Computed values

## TaTl electrode on a-HfO2
r²SCAN with HSE06 band edges results
remark: a learned potential made the glass; doubtful
Schottky barrier height for holes: 3.89 eV

## MnRu electrode on a-SiO2
r²SCAN with HSE06 band edges results
remark: a learned potential made the glass; doubtful
Schottky barrier height for holes: 4.94 eV

## a-Al0.6Ge0.4O1.7/GaN insulator-semiconductor interface
r²SCAN with hybrid band edges results
remark: a learned potential made the glass
hole injection barrier: 1.87 eV

## P42/mnm MoO2(001) on Fm-3m PbS(100), fit 2
r²SCAN+rVV10 with HSE06 band edges results
remark: this method failed a lab check: a barrier's change between two metals on one substrate
Schottky barrier height for holes: 0.834 eV

## Hf3Ba electrode on a-ZrO2
r²SCAN with HSE06 band edges results
remark: a learned potential made the glass; doubtful
Schottky barrier height for holes: 4.34 eV

## ML BiOCl on a PtTe2 electrode
r²SCAN+rVV10 with HSE06 band edges results
remark: this method failed a lab check: a barrier's change between two contacts, against spectra
Schottky barrier height for holes: 3.68 eV

## Mo3Ag electrode on a-HfO2
r²SCAN with HSE06 band edges results
remark: a learned potential made the glass; doubtful
Schottky barrier height for holes: 4.00 eV

## Au electrode on a-ZrO2
r²SCAN with HSE06 band edges results
remark: a learned potential made the glass; doubtful
Schottky barrier height for holes: 3.01 eV

## a-Hf2Ta2O9/GaN insulator-semiconductor interface
r²SCAN with hybrid band edges results
remark: a learned potential made the glass
hole injection barrier: 1.34 eV

## Ni3Zr electrode on a-Al2O3
r²SCAN with HSE06 band edges results
remark: a learned potential made the glass; doubtful
Schottky barrier height for holes: 4.27 eV

## Sc3Pt electrode on a-SiO2
r²SCAN with HSE06 band edges results
remark: a learned potential made the glass; doubtful
Schottky barrier height for holes: 5.98 eV

## Lu3Y electrode on a-HfO2
r²SCAN with HSE06 band edges results
remark: a learned potential made the glass; doubtful
Schottky barrier height for holes: 4.49 eV

## Co3Al electrode on a-HfO2
r²SCAN with HSE06 band edges results
remark: a learned potential made the glass; doubtful
Schottky barrier height for holes: 3.90 eV

## R-3m Pt2Te3(0001) on R-3m Bi2Se3(0001)
r²SCAN+rVV10 with HSE06 band edges results
remark: this method failed a lab check: a barrier's change between two metals on one substrate
Schottky barrier height for holes: 0.932 eV

## Tc3Au electrode on a-HfSiO4
r²SCAN with HSE06 band edges results
remark: a learned potential made the glass; doubtful
Schottky barrier height for holes: 4.18 eV

## Ir3Tc electrode on a-ZrO2
r²SCAN with HSE06 band edges results
remark: a learned potential made the glass; doubtful
Schottky barrier height for holes: 3.24 eV

## Cu3Sc on amorphous HfO2
r²SCAN with HSE06 band edges results
remark: a learned potential made the glass; doubtful
Schottky barrier height for holes: 4.28 eV

## MoRe electrode on a-Al2O3
r²SCAN with HSE06 band edges results
remark: a learned potential made the glass; doubtful
Schottky barrier height for holes: 4.27 eV

## Pt3Sn electrode on a-HfO2
r²SCAN with HSE06 band edges results
remark: a learned potential made the glass; doubtful
Schottky barrier height for holes: 3.12 eV

## Os3Ti electrode on a-ZrO2
r²SCAN with HSE06 band edges results
remark: a learned potential made the glass; doubtful
Schottky barrier height for holes: 3.66 eV

## Pt3Sb electrode on a-Al2O3
r²SCAN with HSE06 band edges results
remark: a learned potential made the glass; doubtful
Schottky barrier height for holes: 3.40 eV

## BeSi3 electrode on a-Al2O3
r²SCAN with HSE06 band edges results
remark: a learned potential made the glass; doubtful
Schottky barrier height for holes: 4.60 eV

## P4/mbm Mo3B2(201) contact on Fm-3m PbS(110)
r²SCAN+rVV10 with HSE06 band edges results
remark: this method failed a lab check: a barrier's change between two metals on one substrate
Schottky barrier height for holes: 0.509 eV

## ML BiOCl on a W(111) electrode
r²SCAN+rVV10 with HSE06 band edges results
remark: this method failed a lab check: a barrier's change between two contacts, against spectra
Schottky barrier height for holes: 4.05 eV

## OsTa electrode on a-HfO2
r²SCAN with HSE06 band edges results
remark: a learned potential made the glass; doubtful
Schottky barrier height for holes: 3.94 eV

## a-ErYO3/GaN insulator-semiconductor interface
r²SCAN with hybrid band edges results
remark: a learned potential made the glass; 4f levels left out
hole injection barrier: 1.02 eV

## Pt electrode on a-Al2O3
r²SCAN with HSE06 band edges results
remark: a learned potential made the glass; doubtful
Schottky barrier height for holes: 2.88 eV

## Co3Pb on amorphous ZrO2
r²SCAN with HSE06 band edges results
remark: a learned potential made the glass; doubtful
Schottky barrier height for holes: 3.58 eV

## Ba3Ti on amorphous ZrO2
r²SCAN with HSE06 band edges results
remark: a learned potential made the glass; doubtful
Schottky barrier height for holes: 4.38 eV

## Pb3W electrode on a-HfSiO4
r²SCAN with HSE06 band edges results
remark: a learned potential made the glass; doubtful
Schottky barrier height for holes: 4.58 eV

## AuMn electrode on a-HfO2
r²SCAN with HSE06 band edges results
remark: a learned potential made the glass; doubtful
Schottky barrier height for holes: 3.35 eV

## MoOs on amorphous Al2O3
r²SCAN with HSE06 band edges results
remark: a learned potential made the glass; doubtful
Schottky barrier height for holes: 4.18 eV